DFT results

Calculations on interstitial He in RhAl in Pm-3m (most stable site, He next to 1 Al and 1 Rh) with r2SCAN yield an energy quantum of the softest of the three localised helium vibrations with the host held fixed of 55 meV, a ħω_2 of He in the frozen host (ω_1 ≤ ω_2 ≤ ω_3) of 55 meV and a vibrational quantum hν of He in a rigid host (stiffest of three modes) of 136 meV.
With PBEsol, we obtain for the band of the bend of GeH bonded to three Ge (8 modes per cell) at the reacting site before the step S-H* + HfCl4 → S-HfCl3* + HCl on 2×1-reconstructed (100) face of germanium with each row consisting of identically oriented SH–Ge–Ge–H dimers (cell area 1.3 nm²) a mean harmonic wavenumber weighted by IR intensity of 520 cm⁻¹.
Calculations on O_i near the a-Al2O3/a-In3GaZn2O8 interface (host a-Al2O3, depth from interface 2: 1.5 Å, bonded neighbors: 2 O at q = +2, 2 Al and 1 Ga at q = -2) with HISS (remark: one site in one model; the defect moves or rebonds away from this site; its depth differs with its charge; the same calculation in HSE06 missed its lab check) yield a defect level (0/-2) above E_V of a-In3GaZn2O8 of 1.79 eV.
With RPBE on rescaled rev-vdW-DF2 geometries, we obtain for an atomic N overlayer on RuAl(110) with mixed Al/Ru termination (5.3 nitrogen atoms per square nanometer) (remark: the same calculation in rev-vdW-DF2 missed its lab check on pure metals) an average adsorption energy per N atom relative to NH3(g) − 3/2 H2(g), negative if exothermic of 0.47 eV.
With RPBE//rev-vdW-DF2, we obtain for HfCp2N adsorbed on Hf/N-terminated HfN(100) (remark: the same calculation in rev-vdW-DF2 missed its lab check; an adsorbate's ring lies on the surface, and has nearly left its metal) a formation energy relative to Hf(s), CH4(g), NH3(g) and H2(g) of 11.36 eV.
Calculations on a C atom (bonded to 2 H, N and C; one of 6 alike) of intact adsorbed Ta(NtBu)(NEt2)3 on pristine p(2×2)-reconstructed Si(100) with buckled dimers (at a coverage of 0.42/nm²) with PBEsol ΔSCF on r²SCAN+rVV10 geometries (remark: not checked against measurements; at best metastable, as a reacted form is lower) yield a core-level C 1s binding-energy shift (relative to C bonded to 2 H, N and C in gaseous Ta(NtBu)(NEt2)3, a mean over 6 such atoms) of -0.34 eV.
With LAK on r²SCAN geometries, we obtain for an In atom (bonded to 5 O; 2.84 Å from the defect) at an O vacancy (charge 0; the missing O was bonded to 4 In; nearest metals In at 1.8 Å, In at 2.1 Å, In at 2.2 Å, In at 2.8 Å and In at 3.5 Å) in amorphous multicomponent oxide with In, Ga and Zn cations in a mole ratio of 4:1:1 (remark: such values missed their lab check, which had only other elements; a learned potential made the glass; includes a lasting rearrangement of the glass) a ¹¹⁵In C_Q of -202 MHz.
With HSE06 on r²SCAN geometries, we obtain for an O atom (bonded to 3 Ga at 1.85 to 1.95 Å) (the 4th highest in coupling of 4 such) in a-Ga2O3 (no defects, quench #7) (remark: such values missed their lab check; a learned potential made the glass) a ¹⁷O quadrupole coupling constant (C_Q) of 5.45 MHz.
With r2SCAN, we obtain for an O vacancy (charge +1; the missing O was bonded to 2 Ga and 1 Zn; nearest metals Ga at 1.7 Å, Zn at 2.3 Å, Ga at 3.1 Å, Ga at 3.3 Å and Ga at 3.4 Å) in amorphous gallium zinc oxide with an atomic Ga:Zn ratio of 2:1 (remark: not checked against measurements; a learned potential made the glass; it may ionize in a larger cell; this form is never the stable one in HSE06) a root-mean-square width of the entire electron spin resonance spectrum arising from indium, gallium and hydrogen hyperfine interactions of 114.1 mT, a standard deviation of the complete electron paramagnetic resonance line shape from hyperfine coupling to all indium, gallium and hydrogen nuclei but the single largest contributor of 5.0 mT and a spin participation ratio (as a fraction of a cell of about 170 atoms) of 0.029.
With RPBE at r²SCAN's lattice, we obtain for Be on Ga's site next to O on As's site in zinc-blende GaAs in F-43m (charge 0, C3v symmetry, local vibrational mode: the highest of 3, 2-fold degenerate) an ω_harm (64-site cell, 1 k-point) of 586 cm⁻¹.
With rev-vdW-DF2, we obtain for O3 on an otherwise clean Au(111) surface (not dissociated, surface concentration 0.86E14 cm-2) (remark: the same calculation in r2SCAN+rVV10 missed its lab check; the real surface's reconstruction is left out) an adsorbate binding energy E_b (more negative = stronger binding) of -1.07 eV.
With r²SCAN+rVV10//rev-vdW-DF2, we obtain for the Rh(100) surface with a cyclopentadienyl adlayer (surface cell area 1.82 nm²) (remark: not checked against measurements) an average formation energy per adsorbed species at 0.6 per square nanometre, relative to CH4 and H2 in the gas phase of 3.53 eV, an average formation energy per adsorbed species at 1.1 per square nanometre, relative to CH4 and H2 in the gas phase of 3.55 eV, an average formation energy per adsorbed species at 1.7 per square nanometre, relative to CH4 and H2 in the gas phase of 3.59 eV, an average formation energy per adsorbed species at 2.2 per square nanometre, relative to CH4 and H2 in the gas phase of 3.63 eV, an average formation energy per adsorbed species at 2.8 per square nanometre, relative to CH4 and H2 in the gas phase of 3.68 eV and an average formation energy per adsorbed species at 3.3 per square nanometre, relative to CH4 and H2 in the gas phase of 4.17 eV.